DFT results

Within MS1, Si substituting for As in Cu2HfAs2 (space group P-3m1) (1 in 18) (remark: doubtful: it includes the strain energy of another functional's geometry) is found to have a substitution energy of 0.58 eV.